{"compound": "S substituting for Ni at the metastable form of the coincidence interface of NiAl(110) with N-terminated wurtzite AlN(000-1)", "system": "most favorable segregation site, 1 solute per 0.93 nm², supercell with 8:11 surface cells, rotation angle 12.4°, in-plane strains in AlN of 3.7% and -2.7%", "method": "r2SCAN", "remark": "an idealized interface, with no sites tried inside the AlN; the clean interface may be only metastable; a lower, rearranged form isn't counted", "distance from the S solute to the nearest Ni atom [Å]": 2.20, "distance from the S solute to the nearest Al atom [Å]": 2.38, "distance from the S solute to the nearest N atom [Å]": 2.84, "net Bader charge of the S solute [e]": -1.12, "Voronoi cell volume of the S solute [Å3]": 15.3}